Crystal, Space group, Case, Functional, Atomic volume [Å^3/atom]
Al4CuMo2Ni, "Amm2, No. 38", -, PBEsol, 13.6
CsPbCO3H, "P-6m2, No. 187", pressure: 3 GPa, LDA, 15.8
Al8Mo, "I4/mmm, No. 139", -, LDA+SOC, 15.3
InScSeTe2, "R3m, No. 160", -, rev-vdW-DF2, 28.6
Ba5Ga, "P4/mmm, No. 123", -, PBEsol, 48.6
MoReSe4, "P21/m, No. 11", -, r2SCAN+D3(BJ), 20.8
ordered GaAsSe1.5Te1.5, "P2/m, No. 10", uniaxial strain ε = -0.5% along [010], PET-MAD-S 1.6 (machine-learned potential), 26.1
Al5As4Sb, I-4, +2.25% uniaxial strain along [001], PET-MAD-S 1.6 (machine-learned potential), 24.3
TeO2Cl2, Fdd2, -, HSE06+D3(BJ), 24.1
FeCoSn, P3m1, -, PBEsol, 13.5
HgTe7Zn6, "R3m, No. 160", -, PBEsol, 28.9
ordered Hf0.25Zr0.5Ti0.25Te2, "P2/m, No. 10", pressure: 2 GPa, rVV10, 28.9